DFT results

CuSn2Sb3 in Cc, (11-1) surface | DFT-r2SCAN (remark: on the Sb side of (11−1), O next to Sn, H to Sb) | ΔE‡_diss(H2O*, r²SCAN): 0.81 eV | activation barrier E_a for dissociative adsorption of H2O(g) calculated with the r2SCAN functional: 0.22 eV | r2SCAN dissociative adsorption energy of H2O (adjacent fragments): -0.25 eV | E_TS for H2O dissociation in r2SCAN: 0.222 eV
Mn3Ge2 in No. 166, (0001) face | DFT-r2SCAN (remark: on the Mn3Ge side of (0001), next to Mn) | ΔE‡_diss(H2O*, r²SCAN): 0.72 eV | activation barrier E_a for dissociative adsorption of H2O(g) calculated with the r2SCAN functional: 0.28 eV | r2SCAN dissociative adsorption energy of H2O (adjacent fragments): -1.90 eV | E_TS for H2O dissociation in r2SCAN: 0.278 eV
CaTm2Se4 in No. 10, (111) face | DFT-r2SCAN (remark: on (111), O next to Tm, H to Se) | ΔE‡_diss(H2O*, r²SCAN): 0.72 eV | E_TS for H2O dissociation in r2SCAN: -0.32 eV | r2SCAN dissociative adsorption energy of H2O (adjacent fragments): -0.55 eV
ZrMoN in No. 129, (001) face | DFT-r2SCAN (remark: on (001), O next to Zr, H to N and Zr) | ΔE‡_diss(H2O*, r²SCAN): 0.34 eV | E_TS for H2O dissociation in r2SCAN: -0.312 eV
Ti3AlC4 in No. 221, (100) face | DFT-r2SCAN (remark: on the TiAlC2 side of (100), O next to Ti, H to C and Ti) | ΔE‡_diss(H2O*, r²SCAN): 0.38 eV | E_TS for H2O dissociation in r2SCAN: -0.323 eV
Nb6RuPd in No. 200, (100) face | DFT-r2SCAN (remark: on the Nb2Pd side of (100), next to Nb) | ΔE‡_diss(H2O*, r²SCAN): 0.28 eV | r2SCAN dissociative adsorption energy of H2O (adjacent fragments): -2.55 eV | E_TS for H2O dissociation in r2SCAN: -0.681 eV
Zr5N2 in No. 15, (100) face | DFT-r2SCAN (remark: on the first side of (100), nearest to Zr) | ΔE‡_diss(H2O*, r²SCAN): 0.07 eV | E_TS for H2O dissociation in r2SCAN: -1.137 eV
cementite-type Cr3C, (001) face | DFT-r2SCAN (remark: on (001), next to Cr) | ΔE‡_diss(H2O*, r²SCAN): 0.46 eV | r2SCAN dissociative adsorption energy of H2O (adjacent fragments): -2.36 eV | E_TS for H2O dissociation in r2SCAN: -0.631 eV
VPd5 in No. 65, (010) face | DFT-r2SCAN (remark: on (010), next to Pd) | ΔE‡_diss(H2O*, r²SCAN): 1.01 eV | activation barrier E_a for dissociative adsorption of H2O(g) calculated with the r2SCAN functional: 0.67 eV | r2SCAN dissociative adsorption energy of H2O (adjacent fragments): 0.20 eV | E_TS for H2O dissociation in r2SCAN: 0.674 eV
Ni2AuAl in No. 123, (110) face | DFT-r2SCAN (remark: on (110), O next to Al, H to Al and Ni) | ΔE‡_diss(H2O*, r²SCAN): 0.46 eV | E_TS for H2O dissociation in r2SCAN: -0.111 eV
ScMn2Ga5 in I4/mmm, (114) surface | DFT-r2SCAN (remark: on (114), O next to Sc, H to Ga and Sc) | ΔE‡_diss(H2O*, r²SCAN): 0.73 eV | E_TS for H2O dissociation in r2SCAN: -0.121 eV
stannite Cu2HgSnSe4 in No. 121, (001) face | DFT-r2SCAN (remark: on (001), O next to Cu, H to Se) | ΔE‡_diss(H2O*, r²SCAN): 1.84 eV | activation barrier E_a for dissociative adsorption of H2O(g) calculated with the r2SCAN functional: 1.48 eV | r2SCAN dissociative adsorption energy of H2O (adjacent fragments): 1.37 eV | E_TS for H2O dissociation in r2SCAN: 1.484 eV
B2 MnZn in No. 221, (110) face | DFT-r2SCAN (remark: on (110), O next to Mn, H to Mn and Zn) | ΔE‡_diss(H2O*, r²SCAN): 0.99 eV | activation barrier E_a for dissociative adsorption of H2O(g) calculated with the r2SCAN functional: 0.48 eV | E_TS for H2O dissociation in r2SCAN: 0.481 eV
CoPd3 in No. 221, (111) face | DFT-r2SCAN (remark: on (111), O next to Co, H to Pd) | ΔE‡_diss(H2O*, r²SCAN): 0.83 eV | activation barrier E_a for dissociative adsorption of H2O(g) calculated with the r2SCAN functional: 0.25 eV | E_TS for H2O dissociation in r2SCAN: 0.254 eV
HfTiCu in No. 129, (001) face | DFT-r2SCAN (remark: on the Ti side of (001), nearest to Ti) | ΔE‡_diss(H2O*, r²SCAN): 0.11 eV | E_TS for H2O dissociation in r2SCAN: -0.664 eV
Hf3Co8Ga in No. 166, (0001) face | DFT-r2SCAN (remark: on the Hf side of (0001), O next to Hf, H to Co and Hf) | ΔE‡_diss(H2O*, r²SCAN): 0.26 eV | r2SCAN dissociative adsorption energy of H2O (adjacent fragments): -2.52 eV